First-principles data

## MgSiO₃ in non-crystalline form, one He atom, static geometry at the minimum-energy site of one simulation cell, centre 2.35 Å from the closest atom of the guest-free glass, closest contact He···Mg = 2.35 Å
r2SCAN+rVV10 results
remark: a learned potential made the glass
net Bader charge of the helium atom: -0.02 e
maximum host-atom displacement: 0.04 Å
deformation energy of the glass: 0.01 eV